With DFT (PBEsol), we obtain for CdSn5Se6 [C2/m] (remark: doubtful: the gap is so narrow that the bands may be crossed or inverted) a calculated direct band gap of 0.168 eV. With HSE06 hybrid DFT, we obtain for the (11-20) facet of LiBaAlF6 [P312] (5.1 Å film) a calculated electronic band gap of 8.16 eV. With PET-OMat-S (machine-learned potential), we obtain for a neutral Hg interstitial in Tl2HgSe2 [P21/c] (30-atom cell, from the pure elements) a formation enthalpy of 1.00 eV. Calculations on a slab cut parallel to the (110) plane of PtAg (about 8 Å thick ({100} on the underlying cubic axes), with Cd for the outermost Ag) with HSE06 hybrid DFT (remark: doubtful) yield a N(E) within ~0.2 eV of EF of 0.388 states/eV per atom. Calculations on F on the O site (FO) in barium cuprate [P4/mmm] (1 in 16) with r2SCAN meta-GGA yield a lattice parameter along the a axis of 3.996 Å, a c of 3.807 Å, a doped-site bond distance d_avg, averaged over the 2 nearest neighbours of 2.142 Å and a volume change per atom of 0.845 %. Calculations on Co3NiB4 [Cm] with r2SCAN meta-GGA yield an enthalpy of formation of -0.28 eV per atom. Calculations on Au on the Cu site (AuCu) in CuIn5 [I4/mcm] (1 in 4) with DFT (PBEsol) yield a substitutional energy of -0.64 eV. With r2SCAN+rVV10, we obtain for Ba on the Y site (BaY) (site 2 of 3) in monoclinic yttrium sesquioxide (1 in 12) (remark: doubtful: it includes the strain energy of another functional's geometry) a substitutional energy of 5.55 eV. With DFT (PBEsol), we obtain for Ge on the Ga site (GeGa) (next to 1 P and 3 Sb) in Ga3PSb2 [P3m1] (16.7% Ge) a N(E) within ~0.4 eV of EF of 0.237 states/eV per atom. With DFT (PBEsol), we obtain for Ti2VMoC4 [R3m] a V/N of 9.6 Å³/atom. With PBEsol+DMFT, we obtain for CaFeGe2O6 [C2/c] a max. long-lived d moment (PM state) of 3.851 μB and a largest unscreened (instantaneous) d-shell local moment of 3.872 μB. With MVS, we obtain for Zr on the W site (ZrW) in tungsten hemiboride [I4/mcm] (1 in 16) a N(E) within ~0.4 eV of EF of 0.446 states/eV per atom. Calculations on Zr2CuZn6 [P-3m1] with HSE06 hybrid DFT (remark: doubtful: it includes the strain energy of another functional's geometry) yield an enthalpy of formation of -0.19 eV per atom. Calculations on the (10-10) facet of ScPd4Ga2Al [R-3m] (3.8 Å film) with HSE12 yield a calculated electronic band gap of 0.00 eV. With r2SCAN meta-GGA, we obtain for Cl on the F site (ClF) (next to 1 Na and 2 Y) in ordered Na0.5Li0.5YF4 [Cmcm] (1 in 16) a substitutional energy of 2.92 eV. Calculations on Re on the Ti site (ReTi) in rutile (titanium(IV) oxide) (1 in 16) with HSE06 hybrid DFT (remark: doubtful) yield a calculated largest energy gap near the Fermi level of 1.739 eV. When undoped TiO2 (rutile, P42/mnm) is measured, the band gap is 3.1 eV (bulk).